First-principles data

Compound  Symmetry  Theory  Maximum local spin moment [Bohr magnetons]
orthorhombic Cu2 Fe1 Se4 Si1  No. 42  WC  2.947